First-principles data

Fe (Fm-3m), +2.4% shear strain between [001] and [110] by GGA-PBEsol -> net magnetic moment μ 0.5 μB/atom [measured: unstrained Fe (α, bcc): saturation moment per atom = 2.2 μB (low temperature)]
Mn₂Hg₂SeTe₃ (P3m1) by r²SCAN -> net magnetic moment μ 1.2 μB/atom
Fe₇Ni₃ (C2/m) by GGA-PBEsol -> net magnetic moment μ 1.8 μB/atom [measured: Fe0.7Ni0.3 (alloy): saturation moment per atom = 2.272 μB (2 K, mean moment, mainly bcc with minor fcc before annealing)]
FeP (I4/mmm) by LDA+U -> net magnetic moment μ 0.0 μB/atom
TiV2SnS8 (P2/m) by HSE06+D3(BJ) -> net magnetic moment μ 0.2 μB/atom
MnRuBr6 (C2/m), -2.4% biaxial strain in the (010) plane by MVS -> net magnetic moment μ 0.8 μB/atom
CaFe2Si2 (I4/mmm), at 2 GPa by r²SCAN -> net magnetic moment μ 0.8 μB/atom
BaIrF6 (R-3m), +1.5% uniaxial strain along [11-20] by r²SCAN -> net magnetic moment μ 0.1 μB/atom
HfZr₃Co₄Pt₄In₄ (P-43m) by BLYP -> net magnetic moment μ 0.3 μB/atom
Co2PtNi3 (P3m1), -3.6% biaxial strain in the (0001) plane by r²SCAN -> net magnetic moment μ 1.0 μB/atom
α-NiMoO4 (C2/m), +0.8% biaxial strain in the (100) plane by v2-sregTM -> net magnetic moment μ 0.3 μB/atom
CaMg₂CrSe₄ (Fmmm) by r²SCAN (remark: not the ground state) -> net magnetic moment μ 0.0 μB/atom
CoPtPdCu (F-43m) by HSE -> net magnetic moment μ 0.6 μB/atom
RbMnSe₂ (I-4m2) by GGA-PBEsol -> net magnetic moment μ 1.0 μB/atom
PdPtNi₆ (P-6m2), ferromagnetic order by PBEsol+SOC -> net magnetic moment μ 0.6 μB/atom
Ta₂Mo₅Co (Pmmm), fixed W₂Mo₅Co cell by GGA-PBEsol -> net magnetic moment μ 0.2 μB/atom
manganese selenate (MnSeO₄) (Cmcm), (001) biaxial strain, ε = -0.75% by GGA-PBEsol -> net magnetic moment μ 0.8 μB/atom
CoNi₅ (P4/mmm), +1.5% (001) biaxial strain, out-of-plane dimension fixed by r²SCAN -> net magnetic moment μ 0.9 μB/atom
NaRuBiSbO6 (R3), +1.2% biaxial strain in the (0001) plane by r²SCAN -> net magnetic moment μ 0.1 μB/atom
Ta3TiMn8Ga4 (Pm-3m), on the lattice of Ta3TiMn8Al4 by rMS-RPBEl (remark: doubtful) -> net magnetic moment μ 0.6 μB/atom
ScU3Cu8Si8 (I4mm), +4.5% biaxial strain in the (001) plane by BEEF-vdW -> net magnetic moment μ 0.3 μB/atom
GdSCl (P4/nmm) by B3PW91 -> net magnetic moment μ 2.3 μB/atom
CeCuHf2N4 (Cmcm), +0.8% biaxial strain in the (001) plane by r²SCAN -> net magnetic moment μ 0.1 μB/atom
Ca₂CoPt₃ (C2/m) by HSE -> net magnetic moment μ 0.0 μB/atom
C₁₀H₁₀FeN₄O₁₀ (P-1), 3 GPa by optB88-vdW -> net magnetic moment μ 0.1 μB/atom
MnFeCoPt (I-4m2) by TM (remark: not the ground state) -> net magnetic moment μ 1.2 μB/atom
cubic perovskite samarium nickelate, initial space group: Pm-3m by DFT-LDA -> net magnetic moment μ 1.0 μB/atom
CsCl-type cobalt monosilicide, uniaxially strained by +0.8% along [001] by WC -> net magnetic moment μ 0.2 μB/atom
VAlO3 (P63/mmc), spins up-up-down-down by r²SCAN -> net magnetic moment μ 0.0 μB/atom
BaEu4Y4 (I4/mmm) by DFT-LDA -> net magnetic moment μ 3.3 μB/atom
Ti₃VCrN₅ (R3m), (0001) biaxial strain, ε = -1% by r²SCAN -> net magnetic moment μ 0.3 μB/atom
Ni₈Si (I4/mmm) by optB88-vdW -> net magnetic moment μ 0.3 μB/atom